Calculated properties

Q: What does r2SCAN meta-GGA give for CrFePtNi (space group #25)?
A: The volume is 12.9 Å³/atom.

Task: estimate the MACE-MPA-0 (machine-learned potential) result for AlTaCSi (space group #160).
Answer: volume 13.3 Å³/atom

Task: estimate the CHGNet 0.3.0 (machine-learned potential) result for B2 CoAl (space group #221) (at a pressure of 6 GPa).
Answer: volume 11.2 Å³/atom

Q: What does DFT (PBE) give for CrFeAl12 (space group #38)?
A: The volume is 15.4 Å³/atom.